First-principles data

We ran RPBE//rev-vdW-DF2 on the reaction AlH(CH3)2Cl* + Ir(CO)3* → Al(CH3)2Cl* + IrH(CO)3* on the Al/Ir-terminated IrAl(110) surface (remark: a bond is so stretched that an adsorbate may be little more than its pieces) and found that its activation barrier from the separately adsorbed reactants is 1.15 eV.
When the reaction of adsorbed cyclo[CCH2CH2CHCHCHCH2CH] with adsorbed O to adsorbed cyclo[CCCH2CH2CHCHCHCH2] and OH on Rh(211) is calculated with r²SCAN+rVV10//rev-vdW-DF2 (remark: the same calculation in rev-vdW-DF2 missed its lab check; the slab's lower magnetic state isn't used), the activation barrier from the separately adsorbed reactants is 0.91 eV.
When the reaction Mo(N(CH3)2)N* + H* → MoN* + HN(CH3)2* on Mo/N-terminated β-Mo2N(001) is calculated with rev-vdW-DF2 (remark: this method missed its lab check; the saddle is only one stage's, and another may be higher; DFT didn't follow the whole path), the activation barrier from the separately adsorbed reactants is 1.72 eV.
We ran r²SCAN+rVV10//rev-vdW-DF2 on the reaction Al(C2H5)2* + RuCl4* → Al(C2H5)2Cl* + RuCl3* on the Al-terminated RuAl(100) surface (remark: the same calculation in rev-vdW-DF2 missed its lab check) and found that its activation barrier from the separately adsorbed reactants is 0.28 eV.
We ran optB88-vdW//rev-vdW-DF2 on the reaction CH2CH(O)CHCH* + O* → CH2CH(O)CHC* + OH* on Ir(111) (remark: the same calculation in rev-vdW-DF2 missed its lab check) and found that its activation barrier from the separately adsorbed reactants is 1.23 eV.
We ran r²SCAN+rVV10//rev-vdW-DF2 on the step BF* + H* → HF* + B* on the (321) facet of Mo (remark: the same calculation in rev-vdW-DF2 missed its lab check; only an estimate, as no saddle converged) and found that its activation barrier from the separately adsorbed reactants is 1.72 eV.
We ran optB88-vdW//rev-vdW-DF2 on the reaction Ru(C2H5)Cp(CO)2* + O* → Ru(C2H5)(CO)2* + cyclo[CH(O)CHCHCHCH]* on Ru(10-15) (remark: the same calculation in rev-vdW-DF2 missed its lab check; the saddle is only one stage's, and another may be higher; DFT didn't follow the whole path; the saddle is mainly another motion than the bond's breaking) and found that its activation barrier from the separately adsorbed reactants is 1.90 eV.
We ran r²SCAN+rVV10//rev-vdW-DF2 on the reaction Ta(N(CH3)2)4N* + H* → Ta(N(CH3)2)3N* + HN(CH3)2* on N-terminated ε-TaN(10-11) (remark: the same calculation in rev-vdW-DF2 missed its lab check) and found that its activation barrier from the separately adsorbed reactants is 2.38 eV.
When the surface reaction Al(CH3)2Cl* + TiCl4* → Al(CH3)2Cl2* + TiCl3* on the Al-terminated γ-TiAl(110) surface is calculated with optB88-vdW//rev-vdW-DF2 (remark: the same calculation in rev-vdW-DF2 missed its lab check; only an estimate, as no saddle converged), the activation barrier from the separately adsorbed reactants is 0.85 eV.
When the formation of Rh(PF3)2* and SiH3Cl* from RhCl(PF3)2* and SiH3* on the Si-terminated (011) facet of MnP-type RhSi (b < a < c setting) is calculated with optB88-vdW//rev-vdW-DF2 (remark: the same calculation in rev-vdW-DF2 missed its lab check), the activation barrier from the separately adsorbed reactants is 0.85 eV.
We ran RPBE//rev-vdW-DF2 on the reaction Ti(N(CH3)2)2Cl2* + H* → Ti(N(CH3)2)2Cl* + HCl* on Si-terminated C54-TiSi2(111) and found that its activation barrier from the separately adsorbed reactants is 1.67 eV.
When the surface reaction Ti(CH3CH(CH2)CH3)(CH3)Cl2(ads) + H(ads) → Ti(CH3)Cl2(ads) + CH3CH(CH3)CH3(ads) on aluminum-terminated Al3Ti(110) is calculated with RPBE//rev-vdW-DF2, the activation barrier from the separately adsorbed reactants is 0.59 eV.
When the surface reaction IrCl(CO)3(ads) + SiH3(ads) → Ir(CO)3(ads) + SiH3Cl(ads) on Si-terminated IrSi(011) (lattice parameters b < a < c) is calculated with RPBE//rev-vdW-DF2 (remark: only an estimate, as no saddle converged; further bonds break past the saddle), the activation barrier from the separately adsorbed reactants is 1.04 eV.
When the CH3N(CH2)CH3 + O → CH3N(CH)CH3 + OH reaction with all species adsorbed on W(110) is calculated with rev-vdW-DF2 (remark: this method missed its lab check), the activation barrier from the separately adsorbed reactants is 1.35 eV.
We ran RPBE//rev-vdW-DF2 on the elementary step MoF2* + H* → MoF* + HF* on hexagonal MoSi2(10-11) with Si termination (remark: the saddle is only one stage's, and another may be higher; DFT didn't follow the whole path) and found that its activation barrier from the separately adsorbed reactants is 0.91 eV.
We ran r²SCAN+rVV10//rev-vdW-DF2 on the reaction Al(CH3)2Cl2* + TaCl4* → Ta(CH3)Cl4* + Al(CH3)Cl2* on the Al-terminated Al3Ta(110) surface (remark: the same calculation in rev-vdW-DF2 missed its lab check; the program warned about an electronic state; the saddle is only one stage's, and another may be higher; DFT didn't follow the whole path; further bonds break past the saddle) and found that its activation barrier from the separately adsorbed reactants is 2.38 eV.
When the reaction Co(EtCp)* + H* → Co* + EtCpH* on Al/Co-terminated CoAl(110) (EtCpH: 1-ethylcyclopentadiene) is calculated with optB88-vdW//rev-vdW-DF2 (remark: the same calculation in rev-vdW-DF2 missed its lab check; the saddle is only one stage's, and another may be higher; DFT didn't follow the whole path), the activation barrier from the separately adsorbed reactants is 2.06 eV.
When the reaction cyclo[C(CH2)CHCHCHCH]* + O* → cyclo[C(CH2)CCHCHCH]* + OH* on Pt(111) is calculated with rev-vdW-DF2 (remark: this method missed its lab check), the activation barrier from the separately adsorbed reactants is 1.51 eV.
When the reaction Nb(CH3)3Cl2* + SiH3* → Nb(CH3)3Cl* + SiH3Cl* on the Si-terminated NbSi2(10-12) surface is calculated with RPBE//rev-vdW-DF2 (remark: the barrier may be too low, as DFT didn't follow the whole path), the activation barrier from the separately adsorbed reactants is 0.83 eV.
We ran RPBE//rev-vdW-DF2 on the CH3C(CH2)N + O → CH3C(CH)N + OH reaction with all species adsorbed on Co(0001) and found that its activation barrier from the separately adsorbed reactants is 1.15 eV.